Crystal & Space group & System & Method & Remark & Result \\
\hline
FeTaZr$_{2}$ & P4mm & - & r2SCAN with spin–orbit coupling & - & magnetic anisotropy constant K 0.60 MJ/m³; anisotropy energy E$_{ani}$ 0.28 meV per magnetic atom; magnetocrystalline anisotropy field μ₀H_A 7.4 T; magnetic hardness parameter κ 4.28; theoretical limit of the magnetic energy product (BH)_max 8 kJ/m³ \\
Sn$_{2}$Mg$_{2}$Ba & P4/nmm & holes & r2SCAN with spin–orbit coupling & The undoped crystal's own electrons and holes change the coefficient by 10 μV/K or more up to 10²¹ per cm³ at 300 K, up to 10²¹ at 600 K and up to 10²¹ at 900 K, and the second set's often at heavier doping and lower temperature too. Those values, of which some even have their sign reversed, hang on the overlap, and on giving electrons and holes the same relaxation time. r2SCAN can close a real gap. HSE06 gives these bands no gap & Seebeck coefficient S at T = 900 K and doping concentration 1e+20 cm⁻³ -1 uV/K; Seebeck coefficient S at T = 900 K and doping concentration 1e+21 cm⁻³ -12 uV/K \\
Y3RhIr2ZnSn2 & Amm2 & - & r2SCAN meta-GGA & - & electric field gradient V$_{zz}$ at Ir 34.1 ×10²¹ V/m²; electric field gradient asymmetry η at the iridium nucleus 0.53; unsigned quadrupole coupling constant (QCC) of Ir 673 MHz; highest Ir NQR frequency 352 MHz \\
Li3AgHg & C2/c & - & r2SCAN meta-GGA & - & electric field gradient V$_{zz}$ at Hg 6.89 ×10²¹ V/m²; electric field gradient asymmetry η at the mercury nucleus 0.14; unsigned quadrupole coupling constant (QCC) of Hg 64.4 MHz; highest Hg NQR frequency 32.3 MHz \\